DFT results

* β-Si3N4(0001) with surface densities of 6.0 nm⁻² for NH2 and 6.0 nm⁻² for NH, band of the skeletal bend at C bonded to three C and Hf (mixed with the skeletal bend at CH bonded to two C and Hf; the higher in wavenumber of 2 such; 3 modes per cell) at the reacting site after the step N-H* + Hf(MeCp)2Me(OMe) → N-Hf(MeCp)2(OMe)* + CH4, 1.5 nm² supercell: r2SCAN+rVV10 (remark: such values missed their lab check in r2SCAN+rVV10; the product may have lower forms) harmonic frequency ω of the band's lowest-frequency mode 631 cm^-1, ω_harm (highest mode of the band) 645 cm^-1
* hydroxylated anatase TiO2(001), with 4.7 terminal OH per nm², band of the bend of OH bonded to Ti (mixed with the Ti-O stretch of OH bonded to Ti; the 2nd highest in wavenumber of 4 such; 2 modes per cell), 1.3 nm² supercell: r2SCAN+rVV10 (remark: such values missed their lab check in r2SCAN+rVV10; the real surface's full reconstruction is left out) harmonic frequency ω of the band's lowest-frequency mode 864 cm^-1, ω_harm (highest mode of the band) 890 cm^-1
* bare Ir(111), band of the antisymmetric deformation of CH3 bonded to Si (6 modes per cell) at the reacting site before the step Cl* + SiMe3* → SiMe3Cl (earlier: SiMe3Cl dissociates at its bond to Cl), 1.0 nm² cell: r2SCAN+rVV10 (remark: such values missed their lab check in r2SCAN+rVV10) harmonic frequency ω of the band's lowest-frequency mode 1410 cm^-1, ω_harm (highest mode of the band) 1430 cm^-1
* OH-terminated amorphous SiO2 (4.1 OH nm⁻²), band of the Si-O stretch of O bonded to Hf and Si (mixed with the C-C stretch of CH3 bonded to C; the higher in wavenumber of 2 such; 2 modes per cell) at the reacting site after the step O-H* + (O)2Hf(NEtMe)2* → (O)3Hf(NEtMe)* + HNEtMe (earlier: Hf(NEtMe)4 binds at O-H and loses NEtMe as HNEtMe, then the grafted group loses NEtMe as HNEtMe to another O-H), 1.5 nm² supercell: r2SCAN+rVV10 (remark: such values missed their lab check in r2SCAN+rVV10; one small patch, and a learned potential made the glass; the product may have lower forms) harmonic frequency ω of the band's lowest-frequency mode 1076 cm^-1, ω_harm (highest mode of the band) 1085 cm^-1